DFT results

PBEsol on HSE06 geometries run on GaN (gallium(III) nitride), iron-on-gallium substitution next to a lithium interstitial defect, charge 0, spin 2, about Cs symmetry, nucleus: Ga with 4 N at 1.91 to 1.96 Å, 3.15 Å from the atom with the most spin, mean of 2 alike (remark: the isotropic part lacks core polarization) finished: Fermi contact term for ⁶⁹Ga = 14.3 MHz, axial hyperfine coupling constant b of ⁶⁹Ga (with A∥ = a + 2b) = 1.21 MHz